Calculated properties

Within DD-r2SCANH with spin-orbit coupling, β-antimony tribromide is found to have a calculated band gap of 4.5 eV.
Within DFT-r2SCAN, the (010) surface of orthorhombic Er$_2$Rh$_3$Ga$_5$ in Ibam is found to have a surface energy of 1.5 J/m2.
The (021) surface of orthorhombic Ba$_2$CdAs$_2$ in Cmc2$_1$ was studied in DFT-r2SCAN, where its surface energy equals 0.6 J/m2.
The (100) surface of monoclinic Zr$_2$V$_3$Si$_4$ in P2$_1$/c was studied in DFT-r2SCAN, where its work function equals 4.5 eV.